DFT results

revPBE run on monoclinic Co₂Ni₂GeSi₃ (Pm) (remark: doubtful: it includes the strain energy of another functional's geometry) finished: formation energy from the elements = -0.41 eV atom⁻¹